Calculations on Ag<sub>2</sub>BiSbO<sub>2</sub>S<sub>2</sub> (Imma, no. 74) with OFR2 (remark: doubtful: it includes the strain energy of another functional's geometry) yield a ΔE<sub>mix</sub> vs. P4/nmm AgBiOS and P4/nmm AgSbOS of -12.78 meV atom⁻¹.